First-principles data

At the PBEsol level, magnesium impurity at the CSL Σ9 (221)[11̄0] symmetric tilt boundary in fcc rhodium (0.87 nm² per solute atom) (remark: the same calculation in r2SCAN missed its lab check) shows a minimum segregation energy over all sites, relative to a substitutional site in bulk Rh (negative if bound) of -0.17 eV.